Task: estimate the LAK result for CuInSe2 (P-4m2) (remark: doubtful: it includes the strain energy of another functional's geometry).
Answer: formation energy per atom -0.61 eV atom⁻¹
Measurements on CuInSe2 (I-42d) find a formation enthalpy of -200 kJ/mol, or -0.52 eV/atom.

Q: What does r2SCAN+D3(BJ) give for RbBiO2 (C2/c)?
A: The formation energy per atom is -1.50 eV atom⁻¹.

Q: What does r2SCAN+D3(BJ) give for monoclinic Hf2H4SeS3 (Cm, No. 8)?
A: The formation energy per atom is -1.06 eV atom⁻¹.

Q: What does MACE-MPA-0 (machine-learned potential) give for trigonal CsKPdC2 (P3m1, No. 156)?
A: The formation energy per atom is -0.02 eV atom⁻¹.

Q: What does r²SCAN give for rhombohedral CdZn4S4Se (R3m, No. 160)?
A: The formation energy per atom is -0.90 eV atom⁻¹.

Q: What does PBEsol+D3(BJ) give for monoclinic Sr4Se2BrCl3 (Cm, No. 8) (remark: doubtful: it includes the strain energy of another functional's geometry)?
A: The formation energy per atom is -2.37 eV atom⁻¹.

Task: estimate the PET-OMAD-S (machine-learned potential) result for tetragonal HfMo3 (P4/mmm, No. 123).
Answer: formation energy per atom -0.01 eV atom⁻¹

Task: estimate the r²SCAN result for hexagonal Ti2MoCu6 (P6/mmm, No. 191).
Answer: formation energy per atom -0.02 eV atom⁻¹